{"formula": "anatase TiO2", "sg": "I41/amd", "case": "Y_{Ti}–H_{i} complex, Q = +1, S = 1/2, point group ~Cs", "xc": "HSE06 hybrid DFT", "remark": "a lower, rearranged state exists", "net spin on all the H atoms [electrons]": 0.00, "net spin on all the O atoms [electrons]": 1.05, "net spin on all the Ti atoms [electrons]": -0.05, "net spin on all the Y atoms [electrons]": 0.00}
{"formula": "zircon (ZrSiO4)", "case": "Vac_{O}–H_{i} complex, Q = 0, S = 1/2, point group ~Cs", "xc": "HSE06 hybrid DFT", "remark": "this charge is never the stable one", "net spin on all the H atoms [electrons]": 0.14, "net spin on all the O atoms [electrons]": 0.17, "net spin on all the Si atoms [electrons]": 0.05, "net spin on all the Zr atoms [electrons]": 0.63}